Relaxed structures from a DFT study of a Si dangling bond (backed by three Si) near the interface of Al2O3 on Si(001)

They can include metastable forms and reference structures, such as a clean host or a free molecule. Learned potentials proposed many of the starting structures, and made any amorphous part.

A reaction's end (Al54H6O94Si104), relaxed in r2SCAN:
258
Lattice="10.8885 0 0 0 10.8885 0 0.0498 0.3116 31.9149" pbc="T T T"
O 1.46 4.226 0.052
O 4.027 7.098 0.12
H 10.564 8.324 0.296
Si 8.364 2.577 0.541
Si 0.249 5.279 0.534
Si 5.095 5.92 0.539
Si 5.968 10.445 0.525
Si 7.691 8.783 0.639
Si 10.684 0.429 0.671
Si 2.568 3.171 0.712
Si 3.025 8.246 0.738
Si 6.848 1.354 1.844
Si 1.376 6.946 1.834
Si 6.803 6.97 1.837
Si 9.555 4.163 1.869
Si 9.459 9.712 1.898
Si 1.417 1.538 1.958
Si 4.098 4.342 1.993
Si 4.283 9.685 2.017
Si 5.507 2.849 3.163
Si 8.199 5.589 3.165
Si 0.016 8.32 3.183
Si 2.819 0.156 3.251
Si 10.884 2.853 3.319
Si 2.704 5.654 3.331
Si 8.178 0.149 3.36
Si 5.539 8.275 3.371
Si 4.144 1.54 4.605
Si 6.851 4.221 4.554
Si 9.547 6.958 4.569
Si 1.401 9.671 4.565
Si 9.553 1.506 4.688
Si 1.371 4.241 4.651
Si 4.105 6.962 4.679
Si 6.865 9.646 4.718
Si 0.057 0.128 5.972
Si 5.474 0.16 5.999
Si 2.76 2.874 5.976
Si 8.185 2.894 5.989
Si 0.01 5.612 5.978
Si 5.487 5.565 5.958
Si 2.741 8.337 5.988
Si 8.234 8.284 6.02
Si 1.402 1.498 7.34
Si 4.124 4.228 7.33
Si 6.839 6.924 7.346
Si 1.39 6.964 7.345
Si 9.596 9.668 7.348
Si 6.84 1.52 7.359
Si 9.551 4.247 7.35
Si 4.1 9.685 7.354
Si 2.743 0.14 8.719
Si 8.225 0.145 8.696
Si 0.025 2.862 8.693
Si 5.469 2.884 8.703
Si 2.769 5.591 8.686
Si 8.2 5.59 8.723
Si 0.048 8.324 8.716
Si 5.474 8.306 8.694
Si 4.113 1.51 10.042
Si 1.396 4.23 10.036
Si 6.858 9.666 10.045
Si 9.563 1.504 10.092
Si 6.841 4.226 10.075
Si 4.127 6.938 10.073
Si 9.56 6.981 10.059
Si 1.386 9.672 10.101
Si 5.513 0.176 11.371
Si 2.737 2.847 11.391
Si 8.169 2.853 11.447
Si 0.037 5.612 11.377
Si 5.527 5.608 11.447
Si 2.753 8.29 11.428
Si 8.203 8.319 11.445
Si 0.02 0.136 11.481
Si 4.154 4.173 12.699
Si 9.532 4.287 12.715
Si 4.175 9.683 12.679
Si 1.396 1.516 12.814
Si 6.823 1.478 12.844
Si 1.373 6.929 12.79
Si 6.896 6.962 12.86
Si 9.512 9.677 12.86
Si 2.814 5.514 14.014
Si 10.835 2.937 14.064
Si 5.52 8.418 14.108
Si 2.845 10.986 14.066
Si 5.44 2.856 14.172
Si 8.264 5.566 14.236
Si 10.868 8.271 14.176
Si 8.142 0.141 14.286
Si 4.14 6.969 15.265
Si 1.435 4.186 15.371
Si 1.425 9.671 15.377
Si 9.49 1.655 15.529
Si 6.815 4.19 15.543
Si 4.092 1.465 15.564
Si 9.588 6.935 15.695
Si 6.756 9.674 15.727
Si 0.45 0.602 16.425
Si 2.153 2.278 16.577
Si 2.664 8.136 16.622
Si 5.673 5.898 16.651
Si 0.512 5.801 16.764
Si 7.944 2.724 17.048
Si 7.962 8.09 17.037
Si 5.582 0.423 17.101
O 1.566 7.014 17.172
O 6.84 6.892 17.303
O 6.955 1.378 17.515
H 4.872 5.358 17.766
O 3.596 8.719 17.794
H 0.136 0.314 17.852
O 2.201 2.35 18.24
O 0.429 5.03 18.208
O 8.51 8.745 18.403
O 8.278 3.346 18.477
O 5.184 0.368 18.739
Al 1.07 3.622 19.248
Al 1.616 0.848 19.286
O 1.511 10.023 19.27
Al 7.019 0.883 19.412
Al 3.74 8.267 19.452
O 8.781 0.609 19.602
O 2.514 4.668 19.582
O 5.442 7.622 19.587
O 0.344 2.048 19.679
Al 1.173 6.045 19.748
O 5.44 4.693 19.822
O 7.932 5.618 19.856
Al 8.648 9.636 19.935
Al 6.27 6.162 20.015
O 2.259 7.471 20
Al 7.625 3.78 20.146
O 10.701 7.204 20.089
O 6.581 2.291 20.32
Al 0.866 8.78 20.346
O 6.907 10.163 20.323
Al 4.438 11.086 20.426
O 2.893 1.043 20.514
Al 9.831 1.602 20.626
Al 3.92 4.423 20.565
O 0.296 4.673 20.577
Al 9.131 6.634 20.701
O 4.288 9.39 20.711
O 10.18 9.63 20.795
Al 6.033 8.701 20.978
O 8.091 8.11 21.087
O 9.073 3.135 21.16
O 4.143 3.034 21.626
O 6.115 6.628 21.77
O 5.228 0.727 21.932
O 10.62 0.931 22.04
O 3.42 5.495 21.99
Al 2.825 1.901 22.063
Al 5.857 2.496 22.067
O 6.934 4.058 22.051
Al 10.445 4.434 22.142
O 1.391 9.218 22.098
O 9.094 5.691 22.23
O 1.534 3.107 22.377
Al 10.654 10.034 22.509
Al 4.663 6.467 22.739
O 6.232 9.135 22.744
O 7.375 1.667 22.906
Al 8.218 8.445 22.89
Al 6.678 10.929 22.912
Al 8.333 3.118 22.97
Al 2.188 4.64 22.965
O 0.734 5.6 23.045
Al 7.233 5.576 23.093
O 10.009 8.303 23.168
O 8.365 10.219 23.249
O 2.19 0.885 23.336
O 3.998 7.966 23.254
O 10.077 3.168 23.444
Al 2.443 8.771 23.392
Al 0.438 1.808 23.507
Al 10.916 6.987 23.933
O 5.307 2.727 23.97
O 5.498 5.572 23.974
O 7.666 7.145 23.956
O 10.766 10.819 24.242
O 7.952 4.345 24.308
Al 4.995 9.174 24.277
O 3.012 4.121 24.414
O 1.482 7.836 24.546
O 5.744 10.826 24.505
Al 4.77 4.207 24.701
O 3.211 9.747 24.728
Al 9.152 10.481 24.833
Al 2.156 0.442 25.091
Al 5.087 1.422 25.096
O 1.052 2.058 25.293
O 10.252 6.143 25.33
Al 8.869 5.061 25.59
Al 7.416 7.677 25.646
O 5.728 8.289 25.646
O 3.457 1.573 25.704
O 8.578 9.038 25.69
Al 2.33 3.161 25.844
O 8.55 0.593 26.188
Al 2.024 8.442 26.168
O 1.453 10.22 26.439
O 4.514 4.357 26.478
O 1.865 4.911 26.523
O 7.731 6.102 26.455
O 5.886 2.016 26.573
O 9.884 4.219 26.797
O 3.488 7.442 26.75
Al 0.293 5.732 26.88
Al 3.397 5.708 27.048
O 0.805 7.503 27.107
Al 7.368 1.379 27.188
Al 8.246 9.771 27.344
Al 5.198 8.121 27.415
O 2.758 2.911 27.735
Al 4.747 2.89 27.678
O 7.271 8.31 27.678
Al 0.44 10.861 27.755
O 9.951 9.734 27.942
Al 9.694 2.986 27.993
O 7.979 2.665 28.17
Al 7.637 6.613 28.185
O 7.075 10.899 28.24
O 10.63 1.522 28.334
O 5.678 6.57 28.28
Al 10.668 8.133 28.403
O 4.695 9.451 28.36
O 9.466 6.891 28.508
O 0.531 5.228 28.656
O 4.456 1.385 28.799
O 3.332 5.294 28.834
O 5.624 3.803 28.948
Al 1.922 4.209 28.875
O 1.834 10.98 28.934
Al 2.726 1.576 28.957
Al 5.455 10.776 29.113
O 7.984 5.244 29.304
Al 5.014 5.42 29.417
Al 7.305 3.657 29.526
Al 9.838 5.424 29.608
O 9.92 3.523 29.681
O 0.736 8.582 29.706
O 1.656 2.711 29.897
Al 10.86 2.078 30.178
H 7.557 9.338 30.375
Al 1.442 9.953 30.354
O 5.755 10.86 30.836
O 8.082 8.765 30.948
O 0.387 0.412 31.018
O 5.512 5.551 31.044
O 7.537 3.154 31.144
O 10.344 6.015 31.155
H 10.679 8.374 31.51
O 2.602 9.617 31.535
H 3.436 2.854 31.55
O 9.787 1.985 31.875

A reaction's end (Al54H6O94Si104), relaxed in HSE06:
258
Lattice="10.8885 0 0 0 10.8885 0 0.0498 0.3116 31.9149" pbc="T T T"
O 1.424 4.226 0.111
O 4.051 7.095 0.122
Si 5.087 5.892 0.536
Si 6.025 10.444 0.547
Si 8.376 2.585 0.554
Si 0.217 5.284 0.553
Si 10.71 0.472 0.7
Si 2.552 3.187 0.735
Si 3.046 8.246 0.724
Si 7.772 8.815 0.804
Si 1.381 6.961 1.82
Si 6.881 1.359 1.872
Si 9.553 4.166 1.906
Si 6.799 6.956 1.856
Si 1.432 1.559 2.005
Si 4.1 4.342 2.016
Si 4.309 9.677 2.014
Si 9.541 9.754 1.979
Si 5.522 2.851 3.18
Si 8.205 5.595 3.192
Si 0.063 8.321 3.213
Si 2.851 0.159 3.259
Si 2.705 5.67 3.334
Si 8.215 0.178 3.401
Si 10.892 2.868 3.353
Si 5.545 8.27 3.385
Si 4.164 1.546 4.619
Si 6.86 4.227 4.574
Si 9.565 6.968 4.582
Si 1.437 9.682 4.586
Si 9.573 1.53 4.732
Si 1.384 4.259 4.666
Si 4.109 6.968 4.693
Si 6.886 9.651 4.72
Si 0.083 0.138 5.987
Si 5.498 0.167 6.006
Si 2.777 2.886 5.981
Si 8.197 2.914 6.016
Si 0.026 5.626 5.994
Si 5.496 5.574 5.968
Si 2.764 8.348 6.009
Si 8.254 8.296 6.028
Si 1.424 1.512 7.35
Si 4.139 4.238 7.339
Si 6.855 6.935 7.349
Si 6.857 1.53 7.372
Si 9.568 4.265 7.366
Si 1.407 6.978 7.358
Si 4.126 9.698 7.365
Si 9.617 9.679 7.356
Si 2.766 0.155 8.724
Si 8.247 0.158 8.701
Si 0.045 2.875 8.699
Si 5.485 2.895 8.71
Si 2.787 5.603 8.693
Si 8.216 5.608 8.731
Si 0.066 8.338 8.724
Si 5.497 8.319 8.699
Si 4.131 1.524 10.049
Si 1.416 4.242 10.04
Si 6.881 9.679 10.048
Si 9.583 1.518 10.095
Si 6.857 4.24 10.075
Si 4.147 6.953 10.074
Si 9.578 6.997 10.063
Si 1.407 9.689 10.103
Si 5.536 0.19 11.369
Si 2.755 2.861 11.394
Si 8.187 2.869 11.443
Si 0.058 5.626 11.373
Si 5.546 5.624 11.446
Si 2.774 8.306 11.425
Si 8.224 8.334 11.446
Si 0.042 0.152 11.48
Si 4.174 4.19 12.696
Si 9.552 4.303 12.706
Si 4.197 9.698 12.674
Si 1.415 1.531 12.815
Si 6.842 1.496 12.839
Si 1.394 6.944 12.784
Si 6.915 6.977 12.857
Si 9.534 9.695 12.855
Si 2.833 5.531 14.007
Si 10.85 2.953 14.055
Si 5.539 8.432 14.101
Si 2.871 11.005 14.06
Si 5.462 2.877 14.166
Si 8.287 5.583 14.224
Si 10.89 8.287 14.164
Si 8.161 0.159 14.272
Si 4.165 6.978 15.259
Si 1.448 4.204 15.355
Si 1.455 9.682 15.358
Si 9.507 1.669 15.515
Si 6.846 4.207 15.532
Si 4.111 1.49 15.554
Si 9.608 6.955 15.678
Si 6.778 9.698 15.709
Si 0.478 0.617 16.39
Si 2.163 2.298 16.556
Si 5.708 5.914 16.643
Si 2.685 8.143 16.609
Si 0.526 5.817 16.749
Si 7.968 2.737 17.04
Si 7.984 8.115 17.016
Si 5.608 0.45 17.082
O 1.576 7.03 17.134
O 6.862 6.927 17.271
O 6.979 1.394 17.497
H 0.165 0.329 17.819
H 4.932 5.362 17.768
O 3.601 8.711 17.796
O 2.175 2.368 18.217
O 0.446 5.053 18.194
O 8.53 8.768 18.379
O 8.301 3.351 18.469
O 5.205 0.396 18.715
Al 1.055 3.634 19.244
Al 1.608 0.859 19.272
O 1.485 10.038 19.274
Al 7.032 0.898 19.4
Al 3.731 8.262 19.454
O 8.787 0.614 19.598
O 2.49 4.669 19.613
O 5.427 7.599 19.628
O 0.344 2.055 19.68
O 5.402 4.704 19.827
Al 1.154 6.05 19.752
O 7.92 5.607 19.868
Al 8.648 9.636 19.921
O 2.241 7.478 19.991
Al 7.654 3.774 20.145
Al 6.259 6.143 20.07
O 10.687 7.209 20.091
O 6.592 2.305 20.307
Al 0.852 8.785 20.344
O 6.914 10.168 20.289
Al 4.445 0.225 20.396
O 2.898 1.062 20.484
Al 9.834 1.599 20.627
Al 3.9 4.426 20.584
O 0.252 4.683 20.555
Al 9.124 6.626 20.71
O 4.291 9.419 20.668
O 10.165 9.627 20.797
Al 6.027 8.732 20.947
O 8.072 8.102 21.077
O 9.077 3.129 21.162
O 4.137 3.027 21.628
O 6.125 6.586 21.812
O 5.249 0.731 21.898
O 10.61 0.926 22.039
Al 2.798 1.917 22.035
O 3.418 5.489 22.014
Al 5.861 2.499 22.058
O 6.941 4.049 22.061
Al 10.446 4.426 22.137
O 1.367 9.204 22.099
O 9.094 5.687 22.239
O 1.523 3.133 22.354
Al 10.636 10.029 22.505
O 6.215 9.134 22.712
Al 4.663 6.458 22.763
O 7.375 1.667 22.906
Al 8.194 8.426 22.888
Al 6.68 10.929 22.89
Al 8.333 3.12 22.976
Al 2.177 4.646 22.977
O 0.726 5.606 23.035
Al 7.225 5.565 23.113
O 3.971 7.96 23.224
O 9.987 8.293 23.168
O 8.354 10.204 23.231
O 2.159 0.907 23.305
O 10.078 3.162 23.438
Al 2.415 8.756 23.392
Al 0.432 1.802 23.506
Al 10.887 6.974 23.93
O 5.301 2.73 23.958
O 5.483 5.563 24.006
O 7.65 7.135 23.972
Al 4.966 9.184 24.223
O 10.753 10.813 24.235
O 7.965 4.348 24.321
O 2.98 4.142 24.439
O 5.743 10.818 24.471
O 1.445 7.838 24.558
Al 4.746 4.191 24.705
O 3.199 9.778 24.655
Al 9.143 10.45 24.814
Al 2.154 0.439 25.057
Al 5.098 1.412 25.065
O 1.07 2.054 25.29
O 10.288 6.112 25.349
Al 8.873 5.059 25.62
O 5.665 8.283 25.589
O 3.47 1.548 25.657
Al 7.379 7.66 25.669
O 8.582 9.007 25.66
Al 2.372 3.138 25.856
O 8.538 0.543 26.178
Al 1.94 8.414 26.189
O 1.449 10.207 26.429
O 4.507 4.275 26.477
O 7.757 6.097 26.504
O 5.886 1.958 26.564
O 1.931 4.874 26.689
O 3.413 7.482 26.746
O 9.896 4.186 26.795
Al 0.325 5.713 26.895
Al 7.365 1.328 27.182
Al 3.591 5.746 27.172
O 0.754 7.503 27.178
Al 5.13 8.099 27.339
Al 8.233 9.732 27.3
O 7.192 8.263 27.521
O 2.792 2.815 27.706
Al 4.746 2.819 27.67
Al 0.419 10.846 27.741
O 9.934 9.712 27.938
Al 9.681 2.967 27.998
O 5.372 6.422 28.061
O 7.98 2.595 28.176
O 7.068 10.843 28.22
O 10.629 1.505 28.327
Al 7.642 6.656 28.264
Al 10.641 8.134 28.497
O 4.843 9.264 28.575
Al 1.894 4.189 28.706
O 0.476 5.228 28.667
O 9.405 6.95 28.654
O 4.449 1.288 28.791
O 3.306 5.212 28.904
O 1.81 10.933 28.938
Al 2.719 1.532 28.957
O 5.62 3.728 28.953
O 7.985 5.16 29.225
Al 5.498 10.733 29.163
Al 4.986 5.336 29.428
Al 7.307 3.596 29.519
Al 9.811 5.395 29.622
O 9.908 3.489 29.687
H 6.218 8.198 29.694
O 1.655 2.715 29.833
O 6.881 7.516 29.913
O 0.569 8.613 29.884
Al 10.887 2.079 30.162
Al 1.414 9.955 30.39
H 7.493 7.888 30.568
O 5.789 10.888 30.877
O 0.424 0.456 31.057
O 5.437 5.45 31.067
O 7.549 3.16 31.159
O 10.276 5.978 31.19
H 8.397 8.835 31.363
O 2.627 9.607 31.514
H 3.384 2.856 31.561
O 9.795 1.996 31.909

A reaction's end (Al54H6O94Si104), relaxed in HSE06:
258
Lattice="10.8885 0 0 0 10.8885 0 0.0498 0.3116 31.9149" pbc="T T T"
O 9.784 1.727 0.008
O 1.393 4.238 0.081
O 4.022 7.08 0.134
Si 0.2 5.306 0.548
Si 5.101 5.916 0.545
Si 6.023 10.393 0.479
Si 8.379 2.584 0.561
Si 10.709 0.472 0.703
Si 2.525 3.199 0.722
Si 3.029 8.241 0.727
Si 7.757 8.708 0.651
Si 6.868 1.319 1.83
Si 1.37 6.96 1.829
Si 9.54 4.177 1.903
Si 6.786 6.967 1.885
Si 9.495 9.707 1.895
Si 1.428 1.561 2.002
Si 4.095 4.337 1.988
Si 4.31 9.677 1.992
Si 5.513 2.829 3.146
Si 2.85 0.155 3.245
Si 8.188 5.592 3.199
Si 0.031 8.326 3.189
Si 10.883 2.869 3.344
Si 2.703 5.658 3.322
Si 8.198 0.136 3.355
Si 5.528 8.281 3.39
Si 4.16 1.54 4.608
Si 6.845 4.204 4.558
Si 9.555 6.966 4.576
Si 1.423 9.676 4.562
Si 9.556 1.503 4.692
Si 1.379 4.253 4.659
Si 4.097 6.962 4.685
Si 6.876 9.648 4.72
Si 0.072 0.13 5.967
Si 5.491 0.164 6.002
Si 2.771 2.878 5.972
Si 8.187 2.889 5.993
Si 0.019 5.622 5.985
Si 5.487 5.561 5.954
Si 2.747 8.34 5.995
Si 8.243 8.289 6.024
Si 1.413 1.502 7.336
Si 4.131 4.23 7.332
Si 9.558 4.248 7.346
Si 6.845 6.923 7.339
Si 9.609 9.674 7.346
Si 6.849 1.522 7.369
Si 1.397 6.971 7.353
Si 4.114 9.688 7.352
Si 2.756 0.145 8.714
Si 8.241 0.149 8.696
Si 0.036 2.866 8.687
Si 5.478 2.889 8.705
Si 2.779 5.596 8.686
Si 8.209 5.593 8.717
Si 0.057 8.332 8.719
Si 5.487 8.309 8.689
Si 4.122 1.514 10.041
Si 1.407 4.233 10.031
Si 6.873 9.668 10.039
Si 9.577 1.51 10.09
Si 6.851 4.232 10.071
Si 4.139 6.944 10.069
Si 9.569 6.985 10.054
Si 1.399 9.681 10.098
Si 5.528 0.18 11.362
Si 2.747 2.852 11.388
Si 8.182 2.861 11.439
Si 0.05 5.617 11.367
Si 5.54 5.617 11.443
Si 2.767 8.297 11.422
Si 8.216 8.323 11.44
Si 0.036 0.145 11.477
Si 4.166 4.181 12.692
Si 9.547 4.295 12.704
Si 4.192 9.69 12.671
Si 1.41 1.523 12.813
Si 6.836 1.486 12.834
Si 1.387 6.935 12.781
Si 6.909 6.968 12.855
Si 9.527 9.685 12.85
Si 2.827 5.522 14.007
Si 10.846 2.945 14.056
Si 5.534 8.424 14.101
Si 2.866 10.996 14.058
Si 5.456 2.868 14.162
Si 8.283 5.575 14.223
Si 10.884 8.278 14.163
Si 8.157 0.151 14.27
Si 4.159 6.97 15.26
Si 1.444 4.196 15.359
Si 1.45 9.673 15.358
Si 9.504 1.66 15.516
Si 6.84 4.199 15.528
Si 4.109 1.479 15.554
Si 9.604 6.946 15.682
Si 6.775 9.688 15.71
Si 0.475 0.609 16.394
Si 2.162 2.289 16.559
Si 5.704 5.906 16.641
Si 2.679 8.136 16.612
Si 0.523 5.808 16.757
Si 7.961 2.73 17.038
Si 7.981 8.108 17.022
Si 5.606 0.439 17.085
O 1.574 7.021 17.144
O 6.859 6.917 17.275
O 6.977 1.385 17.501
H 0.167 0.32 17.824
H 4.928 5.353 17.767
O 3.594 8.71 17.797
O 2.182 2.359 18.221
O 0.444 5.046 18.206
O 8.523 8.76 18.389
O 8.289 3.349 18.467
O 5.207 0.383 18.719
Al 1.07 3.628 19.247
Al 1.615 0.855 19.281
O 1.49 10.035 19.287
Al 7.033 0.892 19.403
Al 3.734 8.265 19.455
O 8.789 0.609 19.603
O 2.505 4.67 19.604
O 5.432 7.608 19.619
O 0.35 2.054 19.683
O 5.413 4.703 19.831
Al 1.164 6.046 19.754
O 7.922 5.612 19.863
Al 8.65 9.635 19.93
O 2.248 7.476 19.999
Al 7.643 3.775 20.142
Al 6.262 6.151 20.055
O 10.694 7.201 20.097
O 6.588 2.299 20.31
O 6.913 10.168 20.307
Al 4.452 0.216 20.402
Al 0.858 8.78 20.355
O 2.907 1.057 20.493
Al 9.838 1.6 20.626
Al 3.907 4.426 20.585
O 0.285 4.673 20.576
Al 9.123 6.632 20.705
O 4.293 9.411 20.684
O 10.17 9.62 20.808
Al 6.029 8.723 20.965
O 8.079 8.106 21.084
O 9.074 3.129 21.156
O 4.143 3.03 21.63
O 6.122 6.603 21.801
O 5.239 0.733 21.913
O 10.621 0.924 22.037
O 3.418 5.49 22.018
Al 2.825 1.898 22.053
Al 5.862 2.5 22.061
O 6.941 4.053 22.056
Al 10.443 4.438 22.143
O 1.378 9.197 22.114
O 9.093 5.69 22.23
O 1.546 3.108 22.386
Al 10.646 10.029 22.516
O 6.222 9.137 22.732
Al 4.667 6.462 22.76
O 7.37 1.67 22.909
Al 8.211 8.441 22.889
Al 6.674 10.93 22.903
Al 8.335 3.118 22.965
Al 2.181 4.639 22.984
O 0.726 5.599 23.058
Al 7.233 5.572 23.102
O 10 8.298 23.185
O 8.357 10.216 23.242
O 2.182 0.877 23.317
O 3.99 7.963 23.253
O 10.081 3.163 23.429
Al 2.431 8.758 23.407
Al 0.441 1.803 23.497
O 5.294 2.733 23.964
O 5.497 5.564 23.994
Al 10.911 6.986 23.95
O 7.663 7.146 23.961
O 10.756 10.816 24.238
O 7.976 4.349 24.307
Al 4.986 9.174 24.271
O 2.992 4.149 24.452
O 5.733 10.825 24.488
O 1.474 7.831 24.575
Al 4.76 4.202 24.712
O 3.203 9.744 24.72
Al 9.139 10.486 24.828
Al 2.151 0.434 25.073
Al 5.086 1.422 25.081
O 1.056 2.05 25.281
O 10.277 6.15 25.367
Al 8.885 5.065 25.597
Al 7.403 7.679 25.65
O 5.712 8.286 25.638
O 3.455 1.562 25.672
O 8.549 9.053 25.685
Al 2.34 3.134 25.848
O 8.56 0.615 26.171
Al 2.019 8.441 26.192
O 7.736 6.098 26.445
O 1.453 10.224 26.436
O 4.514 4.342 26.487
O 5.88 2.022 26.556
O 1.858 4.878 26.627
O 9.878 4.227 26.824
O 3.481 7.425 26.75
Al 0.283 5.754 26.937
Al 3.421 5.697 27.066
Al 7.36 1.372 27.165
O 0.819 7.528 27.19
Al 8.227 9.755 27.344
Al 5.2 8.104 27.413
O 7.257 8.282 27.649
O 2.778 2.864 27.71
Al 4.748 2.864 27.688
Al 0.421 10.867 27.738
O 9.944 9.732 27.918
Al 9.68 2.976 28
O 7.972 2.635 28.182
Al 7.627 6.594 28.173
O 7.031 10.877 28.17
O 10.639 1.529 28.329
O 5.67 6.54 28.267
O 4.685 9.411 28.374
O 9.455 6.885 28.521
Al 10.641 8.15 28.466
O 0.523 5.242 28.701
O 4.447 1.347 28.785
Al 1.92 4.199 28.78
O 3.343 5.268 28.838
Al 2.718 1.542 28.946
O 1.803 10.945 28.939
O 5.625 3.776 28.964
Al 5.46 10.735 29.111
O 7.979 5.226 29.291
Al 5.02 5.399 29.424
Al 7.308 3.637 29.536
Al 9.827 5.407 29.618
O 9.913 3.515 29.685
O 1.663 2.72 29.85
O 0.506 8.631 29.892
Al 10.881 2.092 30.18
H 8.411 0.514 30.312
H 8.843 10.797 30.327
Al 1.395 9.958 30.386
O 5.724 10.884 30.829
O 5.524 5.559 31.046
O 0.44 0.474 31.062
H 9.047 7.883 31.092
O 8.3 8.498 31.068
O 7.562 3.16 31.159
O 10.259 6.053 31.183
H 3.363 2.878 31.547
O 2.603 9.583 31.504
